{"compound": "tetragonal AlZn2Rh4Ti", "space_group": "P4/mmm, no. 123", "system": "Ti-site Ta (TaTi), substitution level 1/4", "method": "DFT (PBEsol)", "mean density of states in a window of roughly ±0.4 eV centred on EF [states/eV per atom]": 0.227}
{"compound": "orthorhombic AuTi3C", "space_group": "Cmcm, no. 63", "system": "neutral antisite Ti on the Au sublattice (TiAu), periodic cell with 30 atoms", "method": "rev-vdW-DF2", "mean density of states in a window of roughly ±0.4 eV centred on EF [states/eV per atom]": 0.849}
{"compound": "V2TiMoS8", "space_group": "Pmm2", "system": "neutral Mo-on-V antisite (site 1 of 2), 24-atom cell", "method": "vdW-DF-cx", "mean density of states in a window of roughly ±0.4 eV centred on EF [states/eV per atom]": 0.587, "spin polarization ratio near the Fermi energy [%]": 0.07, "net spin magnetic moment per cell [μ_B]": 0.516, "max. atomic spin moment ms [μ_B]": 0.186}
{"compound": "cubic tantalum carbide", "system": "neutral missing C atom (VC), periodic cell with 32 atoms", "method": "DFT (PBEsol)", "mean density of states in a window of roughly ±0.4 eV centred on EF [states/eV per atom]": 0.325}
{"compound": "tetragonal Al4Pt3Sr2Ge", "space_group": "P-4m2, no. 115", "system": "Ge-site In (InGe), substitution level 1/4", "method": "HSE06 hybrid DFT", "mean density of states in a window of roughly ±0.4 eV centred on EF [states/eV per atom]": 0.409}
{"compound": "hexagonal CuSc6Te2", "space_group": "P-62m, no. 189", "system": "neutral missing Te atom (VTe), periodic cell with 27 atoms", "method": "DFT (PBEsol)", "mean density of states in a window of roughly ±0.4 eV centred on EF [states/eV per atom]": 1.244}
{"compound": "trigonal V2Mo2S7Se", "space_group": "P3m1, no. 156", "method": "rVV10", "mean density of states in a window of roughly ±0.4 eV centred on EF [states/eV per atom]": 0.250, "spin polarization ratio near the Fermi energy [%]": -34.89, "max. atomic spin moment ms [μ_B]": 0.785}
{"compound": "Ca2Cu4GeAs3", "space_group": "C222", "system": "P substituting for As (4-fold site), 1 in 9", "method": "r2SCAN meta-GGA", "mean density of states in a window of roughly ±0.4 eV centred on EF [states/eV per atom]": 0.276}
{"compound": "BaMg9Al3", "space_group": "P-1", "system": "neutral Al vacancy (next to 2 Al and 8 Mg), 26-atom cell", "method": "DFT (PBEsol)", "mean density of states in a window of roughly ±0.4 eV centred on EF [states/eV per atom]": 0.421}
{"compound": "rutile iridium oxide", "system": "Ir-site Mn (MnIr), substitution level 1/8", "method": "TM", "mean density of states in a window of roughly ±0.4 eV centred on EF [states/eV per atom]": 0.455, "spin polarization ratio near the Fermi energy [%]": 2.26, "net spin magnetic moment per cell [μ_B]": 2.084, "max. atomic spin moment ms [μ_B]": 2.514}
{"compound": "NbMo3As6", "space_group": "Cm", "system": "neutral Nb-on-Mo antisite (next to 6 As), 30-atom cell", "method": "optB88-vdW", "mean density of states in a window of roughly ±0.4 eV centred on EF [states/eV per atom]": 0.445}
{"compound": "monoclinic BiLa4AsSe2", "space_group": "P2/m, no. 10", "system": "Bi-site Pb (PbBi), 25% Pb-doped", "method": "DFT (PBEsol)", "mean density of states in a window of roughly ±0.4 eV centred on EF [states/eV per atom]": 0.434}
{"compound": "tetragonal RhLaP", "space_group": "I4_1md, no. 109", "system": "La-site Sr (SrLa), substitution level 1/10", "method": "BEEF-vdW", "mean density of states in a window of roughly ±0.4 eV centred on EF [states/eV per atom]": 0.587}
{"compound": "hexagonal Zn3Ni2Sr", "space_group": "P6/mmm, no. 191", "system": "Ni-site Fe (FeNi), substitution level 1/12", "method": "HSE06 hybrid DFT", "mean density of states in a window of roughly ±0.4 eV centred on EF [states/eV per atom]": 0.389, "spin polarization ratio near the Fermi energy [%]": 0.21, "net spin magnetic moment per cell [μ_B]": 2.485, "max. atomic spin moment ms [μ_B]": 3.103}
{"compound": "tetragonal Ga2Co2Y", "space_group": "I4/mmm, no. 139", "system": "Y-site Ta (TaY), substitution level 1/5", "method": "optB88-vdW", "mean density of states in a window of roughly ±0.4 eV centred on EF [states/eV per atom]": 0.718}
{"compound": "hexagonal Sc9SbGe6", "space_group": "P-6, no. 174", "system": "closely spaced impurity pair", "method": "DFT (PBEsol)", "mean density of states in a window of roughly ±0.4 eV centred on EF [states/eV per atom]": 0.705, "defect–defect interaction energy (negative if attractive) [eV]": 0.461}
{"compound": "rhombohedral Cu3CaS3", "space_group": "R-3, no. 148", "method": "vdW-DF-C09", "mean density of states in a window of roughly ±0.4 eV centred on EF [states/eV per atom]": 0.622}
{"compound": "HfAlC2", "space_group": "P4/mmm", "system": "Zn substituting for Al, 1 in 8", "method": "HSE06 hybrid DFT", "mean density of states in a window of roughly ±0.4 eV centred on EF [states/eV per atom]": 0.427}
{"compound": "tetragonal Co5Ir3", "space_group": "I4/mmm, no. 139", "system": "neutral missing Co atom (VCo) (next to 6 Co and 6 Ir), periodic cell with 32 atoms", "method": "DFT (PBEsol)", "mean density of states in a window of roughly ±0.4 eV centred on EF [states/eV per atom]": 1.430, "spin polarization ratio near the Fermi energy [%]": -13.05, "net spin magnetic moment per cell [μ_B]": 26.35, "max. atomic spin moment ms [μ_B]": 1.672}
{"compound": "trigonal Ti2As", "space_group": "P31m, no. 157", "method": "OFR2", "mean density of states in a window of roughly ±0.4 eV centred on EF [states/eV per atom]": 0.976}
{"compound": "hexagonal IrMgGe", "space_group": "P-62m, no. 189", "method": "r2SCAN meta-GGA", "mean density of states in a window of roughly ±0.4 eV centred on EF [states/eV per atom]": 0.308}
{"compound": "cubic AgAuZrMg", "space_group": "F-43m, no. 216", "system": "Zr-site Nb (NbZr), substitution level 1/8", "method": "r2SCAN meta-GGA", "mean density of states in a window of roughly ±0.4 eV centred on EF [states/eV per atom]": 0.428}
{"compound": "Ti2C", "space_group": "Fd-3m", "method": "r2SCAN meta-GGA", "mean density of states in a window of roughly ±0.4 eV centred on EF [states/eV per atom]": 0.495}
{"compound": "monoclinic Sc4SbBi3", "space_group": "P2/c, no. 13", "system": "Sc-site Pb (PbSc) (next to 5 Bi and 1 Sb), 12.5% Pb-doped", "method": "HSE06 hybrid DFT", "mean density of states in a window of roughly ±0.4 eV centred on EF [states/eV per atom]": 0.226}